First-principles data

## α-cristobalite SiO<sub>2</sub>(101) with a single-silanol surface concentration of 4.9 × 10¹⁴ cm⁻², reaction O-Zr(C5H5)(NMe2)2* + H2 → O-ZrH(C5H5)(NMe2)* + HNMe2 (co-reactant's ligand exchange; following O-H* + ZrCp(NMe2)3 → O-Zr(C5H5)(NMe2)2* + HNMe2; the grafted Zr is bonded to one O of the surface), slab area 1.63 nm² per cell
transition-state theory on RPBE//r²SCAN+rVV10 results
remark: r2SCAN+rVV10 missed its lab check on barriers
log10 of the rate of crossing the barrier in s⁻¹ (from the gas at 1 Torr, per free site, 100 °C): -14.5
log10 of the rate of crossing the barrier in s⁻¹ (from the gas at 1 Torr, per free site, 200 °C): -10.5
log10 of the rate of crossing the barrier in s⁻¹ (from the gas at 1 Torr, per free site, 300 °C): -7.9
log10 of the rate of crossing the barrier in s⁻¹ (from the gas at 1 Torr, per free site, 400 °C): -6.1